First-principles data

InN(101̄0) surface without adsorbates, neutral B atom on In's site, 1.61 nm² surface cell; r2SCAN+rVV10; net Bader charge on the B atom in the outermost atomic layer 2.21 e; B Bader charge, second atomic layer 2.21 e; Bader charge of B in the second subsurface layer 2.17 e; QTAIM charge of the B atom in the fourth atomic layer 2.18 e; sixth-layer B Bader charge 2.17 e
InAl₃P₄ (#215), B-on-P substitution, atomically ordered alloy; r²SCAN; boron Bader net charge at a total defect charge of +1 -1.50 e; boron Bader net charge at a total defect charge of -1 -2.25 e; boron Bader net charge at a total defect charge of -2 -2.47 e
GaP(110) surface without adsorbates, neutral B atom on Ga's site, 1.25 nm² surface cell; r2SCAN+rVV10; net Bader charge on the B atom in the outermost atomic layer 0.43 e; B Bader charge, second atomic layer 0.56 e; Bader charge of B in the second subsurface layer 0.55 e; QTAIM charge of the B atom in the fourth atomic layer 0.56 e; sixth-layer B Bader charge 0.55 e